Calculated properties

Calculations on interstitial H near the interface of ZrO2/SiO2 on Si(001) (0.4 Å into the amorphous ZrO2 from interface 2, the first interface of SiO2 with ZrO2, bonded to 1 O at charge +1, bonded to 2 Zr at charge -1) with HISS (remark: one site in one model; shallow levels aren't counted; includes a wider rearrangement of the stack; its depth differs with its charge) yield a ground-state charge state in the p-type limit (EF at the Si VBM) of 1 e and a most stable charge state for a Fermi level at the Si conduction-band edge of -1 e.
Calculations on the beryllium–magnesium complex (Be_C–Mg_C) in cubic diamond (C) (charge -1, spin 1/2, about Cs symmetry, nucleus: C with 3 C at 1.49 to 1.51 Å and 1 Mg at 1.94 Å, 2.83 Å from the atom with the most spin, mean of 2 alike) with DD-PBE0 on HSE06 geometries yield an A_iso(¹³C) of 29.5 MHz, a b(¹³C) (where A∥ = a + 2b) of 12.4 MHz and an atomic spin population (Voronoi partitioning) of 0.104 electrons.
With HSE06 ΔSCF on r2SCAN+rVV10 geometries, we obtain for a surface O atom (bonded to H and Al, and to Al of the adsorbate; donating an H bond to O; 0.2 Å above the adsorbate-free surface's top heavy atom) beside the adsorbed product of the step O-AlMe2* + H2O2 → O-AlMe(OMe)* + H2O (earlier: AlMe3 monomer binds at O-H and loses Me as CH4) on surface-hydroxylated (0001) α-Al₂O₃ (areal density of bridging OH = 15.3 nm⁻²) (coverage 0.73 per nm²) (remark: its lab check passed, but had no case like this; the product may have lower forms) an O 1s binding energy (referenced to the vacuum level of the adsorbate-free surface, calibrated to one measured line) of 536.14 eV and a ΔEB(O 1s) relative to the substrate line of 1.98 eV.
Calculations on the surface reaction CH₃OH* → CH₂OH* + H* over Ru(101̄5) in the presence of 1.8 adsorbed acac groups per nm² (1.69 nm² cell, acac: acetylacetonate) with harmonic transition-state theory on optB88-vdW//rev-vdW-DF2 (remark: the same calculation in rev-vdW-DF2 missed its lab check on clean surfaces' barriers; any barrier to entering the layer is left out) yield a log10 of the reactive sticking probability at 300 °C, assuming no blocking by the layer of -0.1.
With DFT (r2SCAN), we obtain for an N dangling bond (backed by two Si) with added F near the interface of Si3N4 on Si(001) (1.4 Å into the amorphous Si3N4 from interface 2) (remark: one site in one model; the site was built around H, so may be tight; a lower structure may be missing; not checked against measurements) a F binding energy with respect to the isolated atom, Fermi energy at the valence-band edge of Si (positive if binding is favourable) of 2.06 eV, an energy gained on binding a free fluorine atom when the Fermi level lies at silicon mid-gap of 1.68 eV and an Eb vs. free F atom (EF = EC of Si, positive if bound) of 1.30 eV.
Calculations on Cd on Zn's site at the threading screw (c-type) dislocation in ZnO (P63mc) (Burgers vector [0001], line along [0001], lowest core structure found, one defect per 10.4 Å of line) with HSE06 on r2SCAN geometries (remark: the same calculation in r2SCAN missed its lab check in Si) yield a defect–dislocation binding energy for q = 0, positive for attraction of 1.14 eV.
Calculations on the reaction Ti(NH3)CpCl* → Ti(NH2)CpCl* + H* on N/Ti-terminated TiN(100) with harmonic transition-state theory on RPBE//rev-vdW-DF2 yield a log10 of the rate constant of the forward reaction in s⁻¹ at 200 °C of 8.1, a log10 of the rate constant of the forward reaction in s⁻¹ at 300 °C of 8.9, a log10 of the rate constant of the forward reaction in s⁻¹ at 400 °C of 9.4 and a base-10 logarithm of the per-site reverse rate constant in s⁻¹ at 300 °C and unit coverages of 2.5.
Calculations on the reaction NH3* → NH2* + H* on Rh(211) precovered with 1.7 acac per nm² (1.78 nm² cell, acac: acetylacetonate) with harmonic transition-state theory on rev-vdW-DF2 (remark: this method missed its lab check on clean surfaces' barriers; any barrier to entering the layer is left out) yield a log10 of the reactive sticking probability at 300 °C, assuming no blocking by the layer of -0.4.
With hybrid DFT (HSE06), we obtain for Cu on Zr's site in monoclinic ZrO2 (P21/c) (net spin 3 μB at charge +2 and 2 μB at charge +1) (remark: the same atoms are lower as another defect; the spin is unsure) a configuration coordinate displacement ΔQ for the +2/+1 transition of 2.56 amu^½ Å and a maximum displacement of any atom between the q = +2 and q = +1 geometries of 0.15 angstrom.
With DFT (r2SCAN), we obtain for interstitial molybdenum diffusion in NiSi₂ (Fm3̄m) (remark: not checked against measurements; a lower path may be missing) a 3D migration barrier of 5.46 eV and a solution energy at the highest saddle point, relative to bulk Mo of 5.78 eV.
With RPBE//r2SCAN+rVV10, we obtain for the etch step (*Ge)SiH(OH)2 + HF(g) + H2O(g) → *GeH + H2O(g) + SiHF(OH)2(g) (HF breaking the last Si-Ge back bond, with H2O as the proton's relay) on Ge(111), with one H on each top Ge atom (1.25 nm² cell) (remark: not checked against measurements) an energy change on co-adsorbing the two unreacted molecules (negative means bound) of -0.62 eV, an overall reaction energy (isolated reactants to isolated products) of -1.40 eV, an adsorbed product complex energy with respect to the isolated reactants of -1.45 eV and a total desorption energy of the two gaseous products of 0.05 eV.
With HSE06 on r2SCAN geometries, we obtain for an In atom (neighbours O at 2.04, 2.07, 2.08 and 2.08 Å; nearest metal Ga at 3.37 Å; 4.01 Å from the defect) at an O vacancy with one H 2.2 Å away (charge 0; as H on metal; the missing O was bonded to 3 Ga; the metals nearest to the vacant site are Ga at 1.6 Å, Ga at 1.7 Å, Ga at 2.4 Å, Ga at 3.7 Å and Ga at 3.7 Å) in amorphous In-Ga-Zn oxide (In:Ga:Zn = 1:4:1) (remark: a learned potential made the glass; this form is never the stable one in HSE06) a s-orbital spin population in the atom's PAW sphere of 0.000 electrons, a p-orbital spin population in the atom's PAW sphere of 0.000 electrons and an atomic d spin population ρd within the PAW radius of 0.000 electrons.
With one-shot HSE06 on r2SCAN+rVV10 orbitals and geometries, we obtain for a vacuum-separated ZrO₂ (1̄11) slab containing 6 cation layers and constructed from the monoclinic structure (space group P21/c) (bare, doped with 2 In for Zr and 1 O vacancy per 44 Å² cell, dopants in the second cation layer) (remark: the same calculation in r2SCAN+rVV10 missed its lab check; includes a move of the O vacancy to the surface) a segregation energy of indium relative to the middle of the film, negative if favourable of -0.272 eV per In.
Calculations on SiH3N(CH3)2 adsorbed on Si-terminated CoSi2(111) precovered with 3.6 CO per nm² (1.12 nm² cell) with optB88-vdW//rev-vdW-DF2 (remark: the same calculation in rev-vdW-DF2 missed its lab check on clean surfaces) yield an adsorption energy (negative values indicate binding) of -1.09 eV and a change in adsorption energy relative to the clean surface (positive = weaker binding) of -0.06 eV.
Calculations on Sc on Hf's site in HfZrO4 (Pc) (net spin 1 μB at charge 0 and 0 μB at charge -1) with hybrid DFT (HSE06) (remark: the same atoms are lower as another defect; such values missed their lab check) yield an energy of the effective phonon mode at charge 0, 1D configuration coordinate for the 0/-1 transition of 31 meV, a relaxation energy in charge state -1, from the equilibrium geometry of charge state 0 of 1.29 eV, a S (q = -1, from the q = 0 geometry) of 32, an energy of the effective phonon mode at charge -1, 1D configuration coordinate for the 0/-1 transition of 35 meV and an emission bandwidth at 0 K for electron capture by a center of charge 0 of 0.56 eV.
With optB86b-vdW, we obtain for ZrSSe(Se-Zr-S)/ZrSe₂ on sliding AbC AcB → AbC BaC, ZrSSe on top and its atoms listed from the bottom (sites lettered from the bottom, anions in capitals, strained to a common lattice) (remark: not checked against measurements; sensitive to the choice of valence shells) an interlayer binding energy per area in AbC AcB stacking of 21.69 meV Å⁻², a sliding barrier out of AbC AcB stacking of 14.58 meV per unit cell, an areal sliding energy barrier out of AbC AcB stacking of 1.207 meV Å⁻², a sliding barrier out of AbC BaC stacking of 12.28 meV per unit cell and a peak interlayer shear stress (AbC AcB start) of 274 MPa.
Calculations on a strontium-on-aluminum substitution (Sr_Al) in Ga₃AlP₄ (P4̄3m) (an ordered alloy, with the pure elements as reservoirs) with rev-vdW-DF2 with HSE06 band edges (remark: not converged with the cell's size; not checked against measurements) yield a defect formation energy E^f for a mid-gap Fermi level of 2.13 eV and a preferred defect charge q with the electron chemical potential at mid-gap of -1 e.
Calculations on an O atom (in a molecule with no bond to the surface; bonded to C and Si; one of 3 alike) of intact adsorbed SiPh(OMe)3 on low-cristobalite SiO₂ (101) facet carrying trimethylsilyloxy groups at 2.4/nm² and OH at 2.4/nm² (coverage 0.61 per nm²) with HSE06 ΔSCF on r2SCAN+rVV10 geometries (remark: its lab check passed, but had no case like this; one of several forms of this termination) yield an O 1s binding energy (referenced to the vacuum level of the adsorbate-free surface, calibrated to one measured line) of 537.41 eV and a ΔEB(O 1s) relative to the substrate line of 0.18 eV.
Calculations on a Pca2_1 HfO₂ (111) slab in vacuum (6 cation layers) (polar axis c, 1×2 cell, with 2 × (OH⁻ added on the positive face and H⁺ added on the negative face), doped with 2 Al for Hf and 1 O vacancy per 90 Å² cell, dopants in the outermost cation layer at the polarization's negative face) with PBEsol on r2SCAN+rVV10 geometries (remark: not checked against measurements; includes a lasting rearrangement of the host) yield a dissolution energy of α-Al₂O₃ in the host, with monoclinic HfO₂ expelled of 0.473 eV per Al.
With ωB97X-D3(BJ), we obtain for the gas-phase ligand exchange Ni(acac)2 + Al(CH3)2Cl → Ni(acac)Cl + Al(acac)(CH3)2 (acac: acetylacetonate) (remark: a ground state's spin is unsure) a transition-state entropy at 298 K and 1 bar relative to the separated reactants, triplet path, step 2 of 2 of -231.6 J/(mol K) and a zero-point term in the enthalpy of activation of step 2 of 2 on the triplet pathway, referenced to separated reactants of 8.1 kJ/mol.
With DFT (r2SCAN), we obtain for self-trapped holes (a peroxide at charge +2) in amorphous In-Zn oxide (In:Zn = 5:1) (on atoms within a few Å of an O site at the top of the valence band, originally bonded to In at 2.16 Å, In at 2.16 Å, In at 2.25 Å, In at 2.49 Å, Fermi level at the conduction band minimum, against the perfect film) (remark: a learned potential made the glass; not checked against measurements, and a related check on crystals missed; a single hole may be bound too weakly; one site in one model; the holes would rather be in the valence band) a formation energy in charge state +1 of 1.07 eV.
Calculations on an ordered monolayer of the thiol C6H5F9S (R-SH → RS* + ½ H2, R = 1H,1H,2H,2H-perfluorohexyl) on bare Pt(111) with rev-vdW-DF2 (remark: this kind of calculation missed its lab check) yield a molecular areal density of lowest energy per molecule (candidates 2.5, 3 and 3.75) of 2.50 molecules/nm².
With r2SCAN+rVV10, we obtain for one HF molecule in boron-doped amorphous silica (4 B per 15 Si, Si₃₀B₈O₇₂ supercell) (at one cell's lowest site, centred 2.53 Å from the nearest atom of the undisturbed glass, closest contact H to O 1.62 Å, at rest) (remark: the glass is a bond-switching model) a maximum guest harmonic frequency in the frozen-host approximation of 3350 1/cm, a 2nd highest harmonic normal-mode frequency of the gas species with the glass network fixed of 820 1/cm, a harmonic vibrational frequency of the guest's 3rd highest mode with the glass atoms frozen of 720 1/cm, a guest harm. vib. freq. (4th highest, glass fixed) of 230 1/cm, a guest harm. vib. freq. (5th highest, glass fixed) of 130 1/cm and a guest harm. vib. freq. (6th highest, glass fixed) of 90 1/cm.
With hybrid DFT (HSE06), we obtain for the tin–tungsten complex (Sn_Hf–W_Hf) in monoclinic HfO₂ (charge -1, spin 1/2, about C1 symmetry, nucleus: Sn with 6 O at 2.06 to 2.39 Å, part of the defect, 3.43 Å from the atom with the most spin) (remark: this charge is never the stable one; may be spin-contaminated; the isotropic part lacks core polarization) an A(¹¹⁹Sn) principal value (smallest in magnitude) of 23315 MHz, a principal ¹¹⁹Sn hyperfine coupling constant of intermediate magnitude of 23344 MHz and an A(¹¹⁹Sn) principal value (largest in magnitude) of 23593 MHz.